First-principles data

- Ni₂Zn₂Ge (P3̄m1): PET-OMat-S (machine-learned potential) G_Hill 53.56 GPa, Young's modulus (Voigt–Reuss–Hill average) 140.1 GPa, C11 202.8 GPa, C12 103.2 GPa, C13 69.22 GPa, C33 207.7 GPa
- Ga2Al2PSb2As (C2): revPBE0+SOC G_Hill 40.66 GPa, Young's modulus (Voigt–Reuss–Hill average) 100.9 GPa, highest zone-center phonon frequency of the computed cell 403.0 cm⁻¹, enthalpy of mixing ΔH_mix from the Fmm2 end members Ga₂Al₂PAs₃ and Ga₂Al₂PSb₃ 6.618 meV per atom, νH 0.241, calculated Vickers hardness (empirical relation) 6.139 GPa
- TiMoSi3C5 (P3m1): PET-OMat-S (machine-learned potential) G_Hill 82.52 GPa, Young's modulus (Voigt–Reuss–Hill average) 215.7 GPa, C11 320.1 GPa, C12 99.80 GPa, C13 117.2 GPa, C33 377.5 GPa
- Hg₂PI₂ (P1̄): PET-OMat-S+D3(BJ) (machine-learned potential) G_Hill 8.54 GPa, Young's modulus (Voigt–Reuss–Hill average) 21.75 GPa, νH 0.273, longitudinal wave velocity of the polycrystalline aggregate 1.966 km s⁻¹, transverse wave speed cT in a polycrystalline solid 1.099 km s⁻¹, θD from the mean sound velocity 114.5 K
- MgCd₂BiClI₂ (Pm): PBEsol G_Hill 5.02 GPa, Young's modulus (Voigt–Reuss–Hill average) 13.55 GPa, νH 0.349, longitudinal wave velocity of the polycrystalline aggregate 2.157 km s⁻¹, transverse wave speed cT in a polycrystalline solid 1.038 km s⁻¹, θD from the mean sound velocity 103.3 K
- CuCdInS₃ (Cm): SevenNet-l3i5 (machine-learned potential) G_Hill 18.83 GPa, Young's modulus (Voigt–Reuss–Hill average) 50.97 GPa, νH 0.353, longitudinal wave velocity of the polycrystalline aggregate 4.245 km s⁻¹, transverse wave speed cT in a polycrystalline solid 2.022 km s⁻¹, θD from the mean sound velocity 237.2 K
- Sc4GaN5 (C2/m): PET-OMat-S (machine-learned potential) G_Hill 123.6 GPa, Young's modulus (Voigt–Reuss–Hill average) 305.2 GPa, νH 0.235, longitudinal wave velocity of the polycrystalline aggregate 8.690 km s⁻¹, transverse wave speed cT in a polycrystalline solid 5.115 km s⁻¹, θD from the mean sound velocity 753.5 K
- RuPt₂Li (P4/mmm): PET-OMAD-S (machine-learned potential) G_Hill 88.92 GPa, Young's modulus (Voigt–Reuss–Hill average) 216.5 GPa, C11 365.6 GPa, C12 47.31 GPa, C13 71.75 GPa, C33 138.3 GPa